Simulation summary

HSE06 ΔSCF on r²SCAN+rVV10 geometries predicts that a C atom (in C3H9Si; bonded to 3 H and Si; one of 3 alike) of reacted SiMe3(NHSiMe3) (split into C3H9Si (on Si) and C3H10NSi (on Si)) on bare Si(100), with buckled dimers (p(2×2)) (coverage 0.85 per nm²) (remark: not checked against measurements; other products may be lower) has a core-level C 1s binding-energy shift (relative to C bonded to 3 H and Si in gaseous SiMe3(NHSiMe3)) of -0.48 eV.

PBEsol ΔSCF on r²SCAN+rVV10 geometries gives a C atom (in C6H15O3Si; bonded to 3 H and C; one of 3 alike) of the adsorbed product of the step O-H* + Si(OEt)4 → O-Si(OEt)3* + EtOH on hydroxylated α-cristobalite SiO₂(101) (single silanols, 4.9 OH/nm²) (coverage 0.61 per nm²) (remark: not checked against measurements; the product may have lower forms) a core-level C 1s binding-energy shift (relative to C bonded to 3 H and C in gaseous Si(OEt)4) of -0.14 eV.

PBEsol ΔSCF on r²SCAN+rVV10 geometries predicts that a C atom (in C4H4; bonded to H and 2 C, and to 2 W of the surface) of reacted thiophene (split into C4H4 (on W) and S (on W)) on adsorbate-free W(110) (coverage 0.88 per nm²) (remark: not checked against measurements; other products may be lower) has a core-level C 1s binding-energy shift (relative to C bonded to H and 2 C in gaseous thiophene, after adding the adsorbate-free surface's work function) of -1.15 eV.

PBEsol ΔSCF on r²SCAN+rVV10 geometries predicts that a C atom (bonded to 3 H and N; one of 8 alike) of intact adsorbed Hf(NMe2)4 on Ru(0001) surface with a 1/4 ML p(2×2) oxygen adlayer in hcp hollow sites (coverage 0.99 per nm²) (remark: not checked against measurements) has a C 1s core-level shift relative to C bonded to 3 H and N in gas-phase Hf(NMe2)4 (adsorbate-free surface's work function added) of -0.74 eV.